Relaxed structures from a DFT study of Ce on Ge's site in GeSi3 (P-4m2)

They can include metastable forms and reference structures, such as a clean host or a free molecule. Learned potentials proposed many of the starting structures, and made any amorphous part.

A periodic cell (CeGe11Si36), relaxed in r2SCAN with forces of up to 0.16 eV/Å left:
48
Lattice="-3.8855 -7.7711 -5.4926 3.8855 -7.7711 5.4926 -7.7711 3.8855 5.4926" pbc="T T T"
Ce -3.744 -7.234 -4.629
Si -1.959 -9.794 -2.768
Si -5.884 -5.801 -2.703
Si -1.974 -11.744 -1.461
Si -1.958 -7.819 -1.459
Si -5.81 -7.809 -1.447
Si -5.891 -3.861 -1.377
Si -1.975 -3.84 -1.399
Ge -3.878 -7.789 -0.035
Ge -7.893 -3.898 -0.022
Ge -3.921 -3.903 0.017
Si -3.864 -9.738 1.342
Si 0.003 -5.926 1.337
Si -7.788 -1.939 1.348
Si 0.011 -9.848 1.375
Si -7.805 -5.861 1.352
Si -3.885 -5.858 1.38
Si 0 -2.182 1.385
Si -3.884 -1.941 1.366
Si 0.021 -12.394 2.202
Si -5.809 -9.756 2.655
Si -1.941 -9.733 2.714
Si -5.849 -5.857 2.687
Si -1.928 -5.859 2.706
Si -5.835 -1.964 2.695
Si -1.941 -2.001 2.718
Si -9.639 -1.902 2.808
Si -5.982 -11.663 4.025
Si -5.791 -7.82 3.986
Si -5.837 -3.917 4.022
Si -5.847 -0.022 4.02
Si -1.912 -7.79 4.051
Si 2.16 -7.78 4.117
Si -1.955 -3.93 4.066
Ge -7.756 -7.926 5.342
Ge -3.877 -7.782 5.435
Ge 0.085 -7.801 5.41
Ge -7.77 -3.983 5.44
Ge -7.772 -0.12 5.435
Ge -3.911 -0.026 5.429
Ge -3.906 -3.924 5.453
Ge 0.001 -3.917 5.461
Si -0.003 -5.867 6.839
Si -3.891 -1.967 6.832
Si -3.9 -5.861 6.853
Si -5.812 -5.799 8.231
Si -1.954 -5.837 8.198
Si -5.831 -2.026 8.19

A periodic cell (CeGe11Si36, atomic moments summing to 1.4 μB), relaxed in r2SCAN with forces of up to 0.12 eV/Å left:
48
Lattice="-3.8855 -7.7711 -5.4926 3.8855 -7.7711 5.4926 -7.7711 3.8855 5.4926" pbc="T T T"
Ce -3.797 -7.375 -4.573
Si -5.913 -5.794 -2.719
Si -1.988 -11.717 -1.463
Si -1.95 -7.792 -1.463
Si -5.807 -7.796 -1.448
Si -5.884 -3.868 -1.378
Si -1.937 -3.844 -1.398
Ge -3.868 -7.785 -0.043
Ge -7.872 -3.887 -0.035
Ge -3.896 -3.897 -0.019
Si -3.875 -9.722 1.349
Si 0.008 -5.929 1.346
Si -7.783 -5.849 1.344
Si -7.77 -1.94 1.347
Si -3.883 -1.939 1.342
Si 0.006 -9.846 1.384
Si -3.879 -5.843 1.359
Si 0.001 -2.34 1.48
Si 0.007 -12.54 2.027
Si -5.806 -9.752 2.679
Si -1.952 -9.735 2.72
Si -9.704 -5.891 2.727
Si -5.829 -5.837 2.682
Si -1.934 -5.842 2.703
Si -5.821 -1.958 2.691
Si -1.959 -1.999 2.724
Si -9.623 -1.882 2.785
Si -5.783 -7.797 3.98
Si -1.93 -7.781 4.046
Si -5.832 -3.906 4.033
Si -5.806 -0.014 4.013
Si -5.963 -11.638 4.055
Si 2.097 -7.778 4.124
Si -1.962 -3.922 4.08
Ge -7.759 -7.851 5.297
Ge -3.886 -7.775 5.444
Ge 0.05 -7.78 5.404
Ge -7.743 -0.145 5.402
Ge -3.891 -0.033 5.448
Ge -7.767 -3.98 5.453
Ge -3.908 -3.917 5.471
Ge -0.008 -3.902 5.469
Si -0.037 -5.859 6.844
Si -3.904 -5.855 6.869
Si -3.892 -1.969 6.86
Si -5.82 -5.799 8.242
Si -1.962 -5.809 8.22
Si -5.842 -2.015 8.209

A periodic cell (CeGe11Si36, charge +2), relaxed in r2SCAN with forces of up to 0.21 eV/Å left:
48
Lattice="-3.8855 -7.7711 -5.4926 3.8855 -7.7711 5.4926 -7.7711 3.8855 5.4926" pbc="T T T"
Ce -3.874 -7.435 -4.487
Si -5.897 -5.704 -2.7
Si -2.04 -11.694 -1.488
Si -5.771 -7.761 -1.461
Si -1.975 -7.783 -1.475
Si -1.917 -3.832 -1.363
Si -5.931 -3.815 -1.323
Ge -3.868 -7.788 -0.027
Ge -7.922 -3.888 0.001
Ge -3.903 -3.883 -0.016
Si -7.786 -5.861 1.337
Si -7.781 -1.924 1.347
Si -3.882 -9.726 1.373
Si 0.013 -5.995 1.4
Si -3.868 -5.838 1.35
Si -0.016 -2.376 1.402
Si -3.89 -1.947 1.356
Si 0.013 -9.902 1.482
Si 0.002 -12.5 1.917
Si -5.835 -9.785 2.687
Si -9.726 -5.867 2.685
Si -5.824 -5.848 2.655
Si -1.936 -5.831 2.709
Si -5.84 -1.977 2.692
Si -1.954 -1.968 2.705
Si -1.976 -9.709 2.757
Si -9.644 -1.833 2.771
Si -5.749 -7.8 3.957
Si -5.817 -3.938 4.028
Si -5.808 -0.036 3.996
Si -6.037 -11.67 4.101
Si -1.909 -7.756 4.064
Si 2.158 -7.77 4.146
Si -1.94 -3.902 4.07
Ge -7.763 -7.889 5.186
Ge -3.872 -7.769 5.44
Ge 0.076 -7.773 5.44
Ge -7.754 -4.013 5.432
Ge -7.72 -0.247 5.396
Ge -3.885 -0.019 5.406
Ge -3.893 -3.904 5.452
Ge -0.017 -3.897 5.483
Si -3.877 -5.849 6.845
Si -3.877 -1.952 6.828
Si -0.017 -5.839 6.864
Si -1.968 -5.817 8.226
Si -5.804 -2.016 8.202
Si -5.754 -5.797 8.265

A periodic cell (CeGe11Si36, charge +2, atomic moments summing to 1.5 μB), relaxed in r2SCAN with forces of up to 0.32 eV/Å left:
48
Lattice="-3.8855 -7.7711 -5.4926 3.8855 -7.7711 5.4926 -7.7711 3.8855 5.4926" pbc="T T T"
Ce -3.877 -7.491 -4.411
Si -5.907 -5.703 -2.688
Si -5.782 -7.764 -1.454
Si -1.962 -7.774 -1.456
Si -2.005 -11.706 -1.449
Si -1.943 -3.817 -1.365
Si -5.952 -3.816 -1.322
Ge -3.868 -7.781 -0.028
Ge -7.949 -3.888 0.009
Ge -3.921 -3.885 -0.007
Si -7.791 -5.865 1.342
Si -7.791 -1.921 1.347
Si 0.007 -9.882 1.435
Si -3.875 -9.72 1.363
Si 0.01 -5.933 1.372
Si -3.874 -5.837 1.358
Si -3.882 -1.946 1.357
Si -0.008 -2.477 1.553
Si 0.009 -12.541 1.935
Si -5.835 -9.76 2.661
Si -1.964 -9.718 2.743
Si -9.696 -5.88 2.733
Si -5.829 -5.847 2.664
Si -1.931 -5.825 2.705
Si -5.841 -1.98 2.681
Si -1.971 -1.99 2.74
Si -9.632 -1.826 2.796
Si -6.005 -11.672 4.015
Si -5.753 -7.803 3.959
Si -1.887 -7.762 4.042
Si 2.135 -7.767 4.048
Si -5.834 -3.929 4.028
Si -5.804 -0.033 3.98
Si -1.948 -3.92 4.097
Ge -7.741 -7.859 5.238
Ge -3.856 -7.78 5.416
Ge 0.108 -7.78 5.431
Ge -7.729 -0.167 5.371
Ge -3.891 -0.014 5.402
Ge -7.755 -3.975 5.456
Ge -3.913 -3.909 5.455
Ge -0.009 -3.897 5.486
Si -3.884 -5.865 6.825
Si -3.882 -1.948 6.813
Si 0 -5.846 6.851
Si -5.775 -5.814 8.222
Si -1.963 -5.836 8.187
Si -5.809 -1.978 8.178

A periodic cell (CeGe11Si36, charge -2), relaxed in r2SCAN with forces of up to 0.11 eV/Å left:
48
Lattice="-3.8855 -7.7711 -5.4926 3.8855 -7.7711 5.4926 -7.7711 3.8855 5.4926" pbc="T T T"
Si -1.996 -9.667 -2.77
Si -1.991 -5.87 -2.767
Si -5.741 -5.807 -2.714
Si -1.919 -11.583 -1.433
Si -5.79 -7.765 -1.38
Si -1.927 -7.764 -1.413
Si -1.903 -3.969 -1.415
Si -5.758 -3.896 -1.354
Ge -3.835 -11.649 0.023
Ge -3.844 -7.765 0.039
Ge 0.005 -7.765 0.021
Ge -3.81 -3.893 0.036
Ge -7.72 -7.766 0.053
Ge -7.632 -3.869 0.106
Si -0.013 -13.776 1.305
Si -0.031 -1.766 1.316
Si 0.017 -9.758 1.389
Si -3.86 -9.719 1.438
Si 0.016 -5.777 1.386
Si -7.749 -5.828 1.475
Si -3.856 -5.828 1.451
Si -3.825 -1.978 1.48
Si -7.746 -1.921 1.479
Si 1.936 -9.863 2.764
Si -1.904 -9.752 2.775
Si -5.766 -9.737 2.832
Si -5.796 -5.845 2.812
Si -1.903 -5.811 2.789
Si 1.924 -5.7 2.764
Si -1.868 -1.962 2.798
Si -5.787 -1.937 2.804
Si 0.755 -7.804 3.252
Si -5.782 -7.785 4.149
Si -1.788 -7.783 4.09
Si -5.801 -3.886 4.136
Si -5.775 0.022 4.12
Si -5.658 -11.649 4.223
Si -1.927 -3.888 4.155
Ge -7.763 -7.84 5.5
Ge -3.793 -7.766 5.529
Ge -7.748 0.079 5.495
Ge 0.112 -7.79 5.629
Ge -3.867 -3.895 5.583
Si 0.068 -5.802 6.948
Si -3.849 -5.844 6.978
Si -3.858 -1.931 6.972
Si -1.861 -5.778 8.305
Ce -4.564 -3.884 9.988

A periodic cell (CeGe11Si36, charge -2, atomic moments summing to 1.2 μB), relaxed in r2SCAN with forces of up to 0.15 eV/Å left:
48
Lattice="-3.8855 -7.7711 -5.4926 3.8855 -7.7711 5.4926 -7.7711 3.8855 5.4926" pbc="T T T"
Si -1.993 -9.689 -2.768
Si -5.751 -5.806 -2.698
Si -1.979 -5.832 -2.746
Si -1.939 -11.622 -1.436
Si -5.784 -7.769 -1.374
Si -1.929 -7.766 -1.422
Si -1.911 -3.909 -1.411
Si -5.76 -3.892 -1.342
Ge -0.002 -11.754 0.005
Ge -3.848 -11.661 0.032
Ge -3.837 -7.766 0.041
Ge -0.002 -7.785 0.007
Ge -3.815 -3.885 0.046
Ge -7.711 -7.763 0.061
Ge -7.618 -3.87 0.126
Si -0.023 -5.784 1.335
Si -0.024 -1.781 1.329
Si -0.002 -13.764 1.359
Si -0.01 -9.779 1.36
Si -3.854 -9.719 1.437
Si -7.744 -5.832 1.483
Si -3.851 -5.829 1.451
Si -3.83 -1.979 1.491
Si -7.745 -1.921 1.49
Si 1.912 -9.813 2.709
Si 1.885 -5.718 2.684
Si -5.756 -9.743 2.835
Si -1.902 -9.749 2.786
Si -5.791 -5.851 2.814
Si -1.899 -5.821 2.791
Si -1.865 -1.964 2.8
Si -5.788 -1.93 2.813
Si 0.746 -7.775 3.217
Si -1.792 -7.783 4.108
Si -5.807 -3.885 4.128
Si -1.93 -3.892 4.146
Si -5.773 0.023 4.13
Si -5.621 -11.657 4.225
Si -5.778 -7.788 4.158
Ge -3.792 -7.773 5.54
Ge -7.752 0.09 5.496
Ge 0.131 -7.797 5.62
Ge -3.869 -3.903 5.563
Si -3.841 -5.837 6.968
Si 0.065 -5.812 6.952
Si -3.855 -1.949 6.96
Si -1.852 -5.781 8.309
Ce -4.514 -3.828 10.04

A periodic cell (CeGe11Si36, charge -4), relaxed in r2SCAN with forces of up to 0.18 eV/Å left:
48
Lattice="-3.8855 -7.7711 -5.4926 3.8855 -7.7711 5.4926 -7.7711 3.8855 5.4926" pbc="T T T"
Si -1.966 -9.696 -2.757
Si -1.961 -5.867 -2.717
Si -5.75 -5.806 -2.718
Si -1.912 -11.647 -1.459
Si -5.773 -7.768 -1.42
Si -1.896 -7.796 -1.407
Si -1.933 -3.92 -1.424
Si -5.787 -3.894 -1.344
Ge -3.829 -11.702 0
Ge -7.692 -7.756 0.011
Ge -3.837 -7.797 0.022
Ge 0.012 -7.815 0.07
Ge -7.69 -3.875 0.093
Ge -3.834 -3.898 0.057
Si 0.018 -5.771 1.344
Si 0.001 -1.737 1.322
Si 0.015 -13.807 1.377
Si -3.848 -9.758 1.412
Si 0.011 -9.834 1.385
Si -3.85 -5.852 1.436
Si -7.732 -5.84 1.457
Si -3.87 -2.015 1.524
Si -7.742 -1.927 1.48
Si -1.91 -9.769 2.767
Si 1.933 -9.799 2.754
Si -5.756 -9.747 2.805
Si -5.783 -5.851 2.809
Si -1.883 -5.843 2.776
Si -5.811 -1.962 2.847
Si -1.864 -1.98 2.778
Si 0.757 -7.723 3.183
Si -5.764 -7.798 4.132
Si -1.736 -7.809 4.087
Si -1.919 -3.915 4.123
Si -5.789 0.022 4.12
Si -5.752 -11.656 4.213
Si -5.812 -3.901 4.162
Ce 3.057 -7.736 4.615
Ge -7.753 -7.906 5.489
Ge -3.769 -7.778 5.515
Ge -7.77 0.096 5.491
Ge 0.188 -7.848 5.637
Ge -3.848 -3.903 5.568
Si 0.059 -5.84 6.935
Si -3.835 -1.921 6.927
Si -3.857 -5.844 6.964
Si -5.805 -1.853 8.171
Si -1.874 -5.784 8.296

A periodic cell (CeGe11Si36, charge -4, atomic moments summing to 1.2 μB), relaxed in r2SCAN with forces of up to 0.12 eV/Å left:
48
Lattice="-3.8855 -7.7711 -5.4926 3.8855 -7.7711 5.4926 -7.7711 3.8855 5.4926" pbc="T T T"
Si -1.944 -9.727 -2.72
Si -5.738 -5.808 -2.718
Si -1.949 -5.833 -2.715
Si -1.9 -11.671 -1.424
Si -5.777 -7.772 -1.414
Si -1.896 -7.778 -1.431
Si -1.896 -3.901 -1.404
Si -5.793 -3.901 -1.349
Ge -3.837 -11.687 0.007
Ge -7.702 -7.782 0.016
Ge -3.825 -7.777 0.007
Ge 0.013 -7.803 0.035
Ge -3.825 -3.886 0.031
Ge -7.695 -3.868 0.089
Si 0.04 -13.762 1.388
Si 0.013 -9.811 1.365
Si -3.846 -9.732 1.399
Si -7.743 -5.848 1.446
Si -3.849 -5.836 1.421
Si 0.03 -5.796 1.363
Si 0.038 -1.807 1.385
Si -3.841 -1.993 1.493
Si -7.746 -1.915 1.466
Si -1.904 -9.774 2.757
Si -5.749 -9.745 2.792
Si -5.789 -5.847 2.789
Si -1.893 -5.83 2.767
Si -5.797 -1.952 2.816
Si -1.853 -1.988 2.786
Si 0.751 -7.787 3.226
Si -5.79 -7.796 4.111
Si -1.807 -7.808 4.062
Si -5.804 -3.899 4.133
Si -1.932 -3.915 4.131
Si -5.788 0.026 4.111
Si -5.741 -11.627 4.192
Ce 3.089 -7.79 4.708
Ge -7.747 -7.9 5.505
Ge -3.803 -7.769 5.494
Ge -7.744 0.086 5.518
Ge 0.075 -7.815 5.616
Ge -3.858 -3.913 5.571
Si 0.054 -5.829 6.944
Si -3.843 -1.938 6.939
Si -3.849 -5.855 6.959
Si -5.831 -5.938 8.216
Si -5.812 -1.874 8.211
Si -1.875 -5.766 8.308

A periodic cell (CeGe11Si36, charge -4, atomic moments summing to 1.8 μB), relaxed in r2SCAN with forces of up to 0.11 eV/Å left:
48
Lattice="-3.8855 -7.7711 -5.4926 3.8855 -7.7711 5.4926 -7.7711 3.8855 5.4926" pbc="T T T"
Si -1.926 -9.742 -2.709
Si -5.737 -5.813 -2.73
Si -1.936 -5.813 -2.718
Si -1.905 -11.691 -1.409
Si -5.769 -7.772 -1.411
Si -1.89 -7.77 -1.435
Si -5.798 -3.901 -1.357
Si -1.899 -3.871 -1.401
Ge -3.841 -11.688 0.013
Ge -7.687 -7.772 0.026
Ge -3.816 -7.775 0.006
Ge -3.835 -3.882 0.026
Ge -7.704 -3.863 0.07
Si -0.004 -9.796 1.347
Si 0.058 -13.778 1.376
Si -3.841 -9.723 1.401
Si -7.735 -5.834 1.442
Si -3.837 -5.836 1.423
Si 0.025 -5.804 1.354
Si 0.063 -1.818 1.399
Si -3.836 -1.986 1.479
Si -7.73 -1.923 1.466
Si -1.902 -9.761 2.767
Si -5.746 -9.749 2.798
Si -5.783 -5.858 2.785
Si -1.881 -5.848 2.777
Si -1.849 -1.987 2.783
Si -5.783 -1.942 2.815
Si 0.715 -7.781 3.226
Si -5.789 -7.8 4.121
Si -1.853 -7.814 4.089
Si -5.795 -3.896 4.117
Si -1.927 -3.915 4.123
Si -5.775 0.025 4.124
Si -5.789 -11.619 4.223
Ce 3.077 -7.841 4.763
Ge -7.749 -7.903 5.514
Ge -3.815 -7.782 5.505
Ge -7.748 -3.909 5.501
Ge -7.735 0.081 5.517
Ge 0.051 -7.804 5.603
Ge -3.852 -3.91 5.552
Si 0.038 -5.83 6.947
Si -3.831 -1.951 6.931
Si -3.841 -5.845 6.954
Si -5.846 -5.903 8.18
Si -5.816 -1.901 8.189
Si -1.876 -5.761 8.331

A periodic cell (CeGe11Si36, charge -3, atomic moments summing to 0.9 μB), relaxed in r2SCAN with forces of up to 0.15 eV/Å left:
48
Lattice="-3.8855 -7.7711 -5.4926 3.8855 -7.7711 5.4926 -7.7711 3.8855 5.4926" pbc="T T T"
Si -2.004 -9.671 -2.766
Si -1.997 -5.853 -2.753
Si -5.749 -5.803 -2.714
Si -1.942 -11.602 -1.448
Si -5.791 -7.764 -1.384
Si -1.92 -7.763 -1.416
Si -5.766 -3.893 -1.353
Si -1.917 -3.931 -1.431
Ge -0.011 -11.762 0
Ge -3.849 -11.66 0.026
Ge -3.842 -7.767 0.042
Ge 0.011 -7.776 0.029
Ge -3.818 -3.883 0.038
Ge -7.722 -7.765 0.053
Ge -7.629 -3.867 0.119
Si -0.012 -13.797 1.322
Si -0.009 -5.753 1.337
Si -0.03 -1.736 1.309
Si -0.002 -9.798 1.355
Si -3.863 -9.727 1.439
Si -3.856 -5.822 1.447
Si -7.753 -5.831 1.481
Si -3.836 -1.976 1.484
Si -7.755 -1.915 1.484
Si 1.921 -9.837 2.721
Si 1.893 -5.7 2.712
Si -1.9 -9.759 2.771
Si -5.768 -9.744 2.837
Si -5.795 -5.848 2.813
Si -1.897 -5.813 2.781
Si -1.866 -1.962 2.794
Si -5.795 -1.937 2.809
Si 0.755 -7.783 3.153
Si -1.752 -7.786 4.08
Si -5.805 -3.883 4.131
Si -1.934 -3.892 4.142
Si -5.787 0.026 4.118
Si -5.659 -11.654 4.242
Si -5.785 -7.787 4.154
Ge -3.776 -7.766 5.522
Ge -7.764 0.113 5.49
Ge 0.168 -7.795 5.603
Ge -3.87 -3.901 5.576
Si 0.055 -5.812 6.948
Si -3.85 -5.846 6.971
Si -3.868 -1.936 6.966
Si -1.865 -5.769 8.312
Ce -4.576 -3.853 9.971

A periodic cell (CeGe11Si36, charge -3, atomic moments summing to 1.5 μB), relaxed in r2SCAN with forces of up to 0.10 eV/Å left:
48
Lattice="-3.8855 -7.7711 -5.4926 3.8855 -7.7711 5.4926 -7.7711 3.8855 5.4926" pbc="T T T"
Si -1.968 -9.707 -2.744
Si -5.75 -5.798 -2.707
Si -1.963 -5.82 -2.731
Si -1.92 -11.652 -1.43
Si -5.779 -7.762 -1.397
Si -1.915 -7.766 -1.426
Si -1.908 -3.886 -1.408
Si -5.781 -3.887 -1.34
Ge -3.845 -11.671 0.02
Ge -7.697 -7.761 0.045
Ge -3.833 -7.764 0.021
Ge -0.002 -7.792 0.022
Ge -3.825 -3.875 0.04
Ge -7.663 -3.86 0.107
Si 0.001 -5.794 1.349
Si 0.018 -13.759 1.375
Si -0.005 -9.787 1.365
Si -3.844 -9.716 1.413
Si -3.847 -5.826 1.439
Si 0.004 -1.804 1.359
Si -7.741 -5.828 1.466
Si -3.84 -1.979 1.499
Si -7.739 -1.915 1.485
Si -1.905 -9.751 2.776
Si -5.745 -9.732 2.813
Si -5.788 -5.84 2.804
Si -1.893 -5.831 2.783
Si -1.863 -1.971 2.796
Si -5.79 -1.928 2.823
Si 0.734 -7.768 3.233
Si -5.766 -7.783 4.137
Si -1.796 -7.794 4.101
Si -5.812 -3.881 4.132
Si -1.934 -3.901 4.138
Si -5.771 0.037 4.128
Si -5.699 -11.618 4.225
Ce 3.158 -7.764 4.644
Ge -7.751 -7.875 5.494
Ge -3.787 -7.774 5.526
Ge -7.746 0.078 5.502
Ge 0.12 -7.797 5.628
Ge -3.867 -3.903 5.561
Si -3.842 -1.945 6.95
Si -3.842 -5.835 6.962
Si 0.051 -5.814 6.954
Si -5.85 -5.903 8.201
Si -5.849 -1.866 8.18
Si -1.867 -5.758 8.321

A periodic cell (CeGe11Si36, charge -1, atomic moments summing to 0.9 μB), relaxed in r2SCAN with forces of up to 0.23 eV/Å left:
48
Lattice="-3.8855 -7.7711 -5.4926 3.8855 -7.7711 5.4926 -7.7711 3.8855 5.4926" pbc="T T T"
Ce -3.799 -7.204 -4.682
Si -1.953 -9.805 -2.761
Si -5.889 -5.808 -2.702
Si -1.966 -11.737 -1.457
Si -5.808 -7.814 -1.452
Si -1.93 -7.823 -1.454
Si -5.86 -3.866 -1.38
Si -1.954 -3.853 -1.403
Ge -3.861 -7.774 -0.045
Ge -7.844 -3.901 -0.027
Ge -3.895 -3.899 0.013
Si -3.86 -9.72 1.334
Si 0 -5.912 1.329
Si 0.011 -9.836 1.384
Si -7.794 -5.863 1.361
Si -3.877 -5.849 1.384
Si 0.016 -2.17 1.388
Si -7.783 -1.951 1.364
Si -3.874 -1.941 1.373
Si 0.028 -12.389 2.2
Si -5.795 -9.75 2.655
Si -1.943 -9.728 2.719
Si -5.836 -5.854 2.692
Si -1.924 -5.861 2.714
Si -5.824 -1.963 2.699
Si -1.922 -2.019 2.721
Si -9.632 -1.917 2.808
Si -5.923 -11.651 4.022
Si -5.805 -7.815 3.993
Si -5.832 -3.916 4.033
Si -5.842 -0.023 4.033
Si -1.944 -7.791 4.067
Si 2.083 -7.778 4.093
Si -1.96 -3.932 4.077
Ge -7.761 -7.867 5.354
Ge 0.047 -7.796 5.411
Ge -7.77 -0.104 5.449
Ge -3.899 -0.031 5.437
Ge -3.902 -7.785 5.458
Ge -7.764 -3.98 5.462
Ge -3.903 -3.927 5.468
Ge 0.003 -3.913 5.466
Si -0.008 -5.865 6.85
Si -3.892 -1.965 6.845
Si -3.904 -5.86 6.874
Si -5.824 -5.805 8.237
Si -1.947 -5.833 8.209
Si -5.847 -2.015 8.189

A periodic cell (CeGe11Si36, charge +1, atomic moments summing to 0.9 μB), relaxed in r2SCAN with forces of up to 0.14 eV/Å left:
48
Lattice="-3.8855 -7.7711 -5.4926 3.8855 -7.7711 5.4926 -7.7711 3.8855 5.4926" pbc="T T T"
Ce -3.866 -7.701 -4.496
Si -5.887 -5.756 -2.714
Si -1.977 -7.768 -1.465
Si -1.991 -11.71 -1.435
Si -5.786 -7.769 -1.438
Si -5.862 -3.83 -1.367
Si -1.949 -3.825 -1.406
Ge -3.872 -7.781 -0.011
Ge -7.865 -3.871 -0.046
Ge -3.879 -3.888 -0.012
Si -7.767 -5.831 1.331
Si -7.777 -1.926 1.344
Si -3.888 -1.933 1.339
Si -3.883 -9.715 1.391
Si 0.005 -9.704 1.352
Si 0.013 -5.882 1.374
Si -3.87 -5.826 1.367
Si -0.022 -2.579 1.647
Si -0.004 -12.855 1.742
Si -5.83 -9.743 2.718
Si -1.936 -9.709 2.718
Si -9.683 -5.881 2.735
Si -5.824 -5.824 2.686
Si -1.934 -5.823 2.719
Si -5.826 -1.951 2.687
Si -2.001 -1.994 2.764
Si -9.66 -1.865 2.763
Si -5.768 -7.775 3.995
Si -5.816 -3.888 4.035
Si -5.776 0.003 3.987
Si -5.991 -11.643 4.095
Si -1.913 -7.767 4.053
Si 2.12 -7.79 4.124
Si -1.963 -3.924 4.12
Ge -7.751 -7.678 5.301
Ge -7.729 -0.133 5.333
Ge -3.868 -7.762 5.446
Ge 0.071 -7.77 5.411
Ge -7.762 -3.893 5.431
Ge -3.882 -0.016 5.442
Ge -3.914 -3.898 5.496
Ge -0.007 -3.881 5.498
Si -3.887 -5.851 6.866
Si -0.014 -5.845 6.852
Si -3.883 -1.942 6.864
Si -5.818 -5.792 8.215
Si -1.947 -5.79 8.218
Si -5.816 -2.002 8.225

A periodic cell (CeGe11Si36, charge +1, atomic moments summing to 1.9 μB), relaxed in r2SCAN with forces of up to 0.23 eV/Å left:
48
Lattice="-3.8855 -7.7711 -5.4926 3.8855 -7.7711 5.4926 -7.7711 3.8855 5.4926" pbc="T T T"
Ce -3.973 -7.353 -4.416
Si -5.911 -5.722 -2.659
Si -1.952 -7.806 -1.454
Si -1.975 -11.73 -1.449
Si -5.793 -7.778 -1.448
Si -1.972 -3.848 -1.398
Si -5.947 -3.817 -1.329
Ge -3.869 -7.781 -0.025
Ge -7.947 -3.883 0.01
Ge -3.927 -3.895 0.006
Si -7.791 -5.865 1.344
Si 0.009 -5.947 1.341
Si 0.007 -9.864 1.384
Si -3.867 -9.731 1.358
Si -3.873 -5.845 1.375
Si 0.032 -2.345 1.441
Si -7.783 -1.926 1.354
Si -3.863 -1.944 1.36
Si 0.027 -12.44 2.118
Si -5.831 -9.756 2.655
Si -1.943 -9.72 2.727
Si -9.699 -5.905 2.734
Si -5.834 -5.858 2.676
Si -1.915 -5.836 2.702
Si -5.824 -1.969 2.68
Si -1.932 -1.994 2.719
Si -9.629 -1.887 2.794
Si -6.039 -11.66 4.038
Si -5.775 -7.818 3.975
Si -1.884 -7.769 4.041
Si 2.157 -7.774 4.019
Si -5.822 -3.923 4.013
Si -5.834 -0.028 3.995
Si -1.939 -3.915 4.074
Ge -7.742 -7.927 5.314
Ge -3.856 -7.788 5.416
Ge 0.115 -7.779 5.434
Ge -7.751 -3.99 5.436
Ge -3.899 -3.918 5.445
Ge -7.76 -0.174 5.395
Ge -3.905 -0.017 5.405
Ge 0.005 -3.9 5.47
Si -3.889 -5.868 6.823
Si -3.882 -1.953 6.803
Si 0.003 -5.833 6.86
Si -5.795 -5.828 8.201
Si -1.975 -5.831 8.196
Si -5.815 -1.984 8.159

A periodic cell (CeGe11Si36, charge +1, atomic moments summing to 0.7 μB), relaxed in r2SCAN with forces of up to 0.15 eV/Å left:
48
Lattice="-3.8855 -7.7711 -5.4926 3.8855 -7.7711 5.4926 -7.7711 3.8855 5.4926" pbc="T T T"
Si -1.986 -9.734 -2.756
Si -5.967 -5.894 -2.696
Si -1.961 -11.686 -1.436
Si -5.838 -7.846 -1.404
Si -1.927 -7.787 -1.426
Si -5.821 -3.911 -1.423
Si -1.91 -3.809 -1.349
Ge -3.876 -7.771 -0.033
Ge -7.764 -3.93 0.005
Ge -3.885 -3.904 0.021
Ge 0.026 -3.776 0.039
Si -3.849 -9.72 1.343
Si 0.017 -9.647 1.392
Si -7.817 -5.888 1.393
Si -3.892 -5.86 1.398
Si 0.014 -5.766 1.38
Si -7.782 -1.941 1.356
Si -3.888 -1.947 1.381
Si -0.024 -1.809 1.375
Si -0.067 -12.805 2.024
Si -5.819 -9.753 2.646
Si -1.938 -9.736 2.722
Si -5.861 -5.88 2.718
Si -1.933 -5.848 2.721
Si -5.839 -1.999 2.722
Si -1.94 -1.989 2.727
Si 1.927 -5.882 2.755
Si -9.634 -1.88 2.847
Si -5.498 -11.829 3.707
Si -1.904 -7.799 4.049
Si -5.81 -7.84 4.055
Si 2.115 -7.801 4.116
Si -5.841 -3.937 4.056
Si -1.961 -3.919 4.067
Si -5.851 -0.066 4.071
Ge -3.865 -7.794 5.437
Ge 0.091 -7.844 5.384
Ge -7.781 -7.681 5.454
Ge -3.9 -3.922 5.464
Ge -0.01 -3.905 5.462
Ge -7.76 -3.819 5.485
Ge -3.907 -0.046 5.473
Ce -7.151 -10.865 5.669
Si -3.923 -5.871 6.835
Si 0.013 -5.91 6.757
Si -3.929 -1.985 6.866
Si -1.922 -6.03 8.069
Si -5.814 -5.802 8.239

A periodic cell (CeGe11Si36, charge +1, atomic moments summing to 0.7 μB), relaxed in r2SCAN with forces of up to 0.20 eV/Å left:
48
Lattice="-3.8855 -7.7711 -5.4926 3.8855 -7.7711 5.4926 -7.7711 3.8855 5.4926" pbc="T T T"
Si -2.018 -9.728 -2.755
Si -5.992 -5.887 -2.698
Si -1.893 -5.749 -2.639
Si -2 -11.678 -1.437
Si -5.871 -7.837 -1.401
Si -1.969 -7.778 -1.426
Si -5.849 -3.907 -1.423
Si -1.943 -3.799 -1.34
Ge -0.042 -11.574 -0.054
Ge -3.911 -7.764 -0.026
Ge -0.028 -7.711 -0.008
Ge -7.794 -3.916 0.002
Ge -3.918 -3.901 0.027
Ge -0.007 -3.786 0.04
Si -3.885 -9.715 1.348
Si -0.016 -9.658 1.395
Si -7.848 -5.873 1.393
Si -3.924 -5.853 1.405
Si -0.02 -5.773 1.38
Si -7.816 -1.933 1.359
Si -3.921 -1.94 1.383
Si -0.064 -1.839 1.389
Si -0.092 -12.755 2.041
Si -5.855 -9.744 2.65
Si -1.97 -9.732 2.724
Si -5.893 -5.87 2.722
Si -1.964 -5.843 2.726
Si -5.872 -1.985 2.725
Si -1.981 -1.988 2.739
Si 1.924 -9.678 2.755
Si 1.894 -5.872 2.752
Si -5.552 -11.815 3.722
Si -5.841 -7.832 4.053
Si -1.933 -7.795 4.052
Si 2.096 -7.782 4.116
Si -5.876 -3.926 4.058
Si -1.999 -3.916 4.076
Si -5.881 -0.054 4.075
Ge -3.895 -7.788 5.439
Ge 0.067 -7.835 5.384
Ge -3.937 -3.918 5.471
Ge -0.045 -3.9 5.469
Ge -3.939 -0.034 5.477
Ce -7.163 -10.881 5.732
Si -3.96 -5.867 6.841
Si -0.021 -5.906 6.766
Si -3.961 -1.975 6.867
Si -1.958 -6.017 8.074
